Calculations on a shorted capacitor of polar (Pca21) Hf0.5Zr0.5O2 (001) between W(110) electrodes (8 cation planes thick, ordered alloy, at +2% biaxial strain, bcc W strained to fit the film, abrupt single-domain model, polarization counted from cubic fluorite) with LDA on r2SCAN+rVV10 geometries (remark: not checked against measurements) yield an out-of-plane internal field E_int in the film (positive if parallel to the polarization) of 3.4 MV/cm.

Calculations on one impact of a neutral 50 eV Ar atom on Si(100)-(2×1), with one H on each dimer atom (incident at 75° from the normal, on a line that passes 1.61 Å from H 1.4 Å above the top and 0.75 Å from H 1.4 Å above the top, slab at 0 K, depths below the host's highest atom, negative above it) with r2SCAN molecular dynamics (remark: one trajectory, not a mean) yield a ΔE_pot at 0.8 fs of 0.00 eV, a ΔE_pot at 5 fs of 0.01 eV, a ΔE_pot at 9.2 fs of 0.02 eV, a ΔE_pot at 13.4 fs of 0.00 eV, a ΔE_pot at 17.6 fs of -0.01 eV and a ΔE_pot at 21.7 fs of -0.02 eV.